First-principles data

[PBEsol] LaLiNaKI6 (space group R3, rhombohedral): ρ = 4.042 g/cm3, nearest-neighbor distance averaged over all atoms = 3.071 angstrom, lattice constant a = 7.925 angstrom, cell length c = 21.97 angstrom, mean nearest-neighbour (NN) distance of sodium for a coordination number of 6 = 3.212 angstrom, mean nearest-neighbour (NN) distance of lithium for a coordination number of 6 = 3.003 angstrom
[PBEsol] Mn2Rh3Ge (space group P-3m1), (11-20) surface, 6.4 Å film: average DOS within approximately ±0.2 eV of the Fermi level = 0.898 states/eV per atom, electron spin polarization in an energy window around EF = 23.49 %, largest local spin magnetic moment μ_spin = 3.895 Bohr magnetons